1. Ti3V3Sb2 (R32): r2SCAN meta-GGA field gradient Vzz (Ti) -1.09 ×10²¹ V/m², field gradient's asymmetry (Ti) 0.04, quadrupole coupling size (Ti) 6.53 MHz, highest NQR line (Ti) 1.40 MHz, field gradient Vzz (V) -1.28 ×10²¹ V/m², field gradient's asymmetry (V) 0.37
2. TaSi (P213): r2SCAN meta-GGA states at the Fermi level per eV per atom of its element (Ta 5d) 0.44, states at the Fermi level per eV per atom of its element (Si 3p) 0.11
3. InSiAs (Imm2): r2SCAN+rVV10 field gradient Vzz (In) -10.9 ×10²¹ V/m², field gradient's asymmetry (In) 0.14, quadrupole coupling size (In) 204 MHz, highest NQR line (In) 34.0 MHz, field gradient Vzz (As) 6.97 ×10²¹ V/m², field gradient's asymmetry (As) 0.68
4. Ti2RhAl3 (P63/mmc): r2SCAN meta-GGA colour CIELAB (L*) 79, colour CIELAB (a*) 0.00, colour CIELAB (b*) 10, colour CIELAB (C*) 10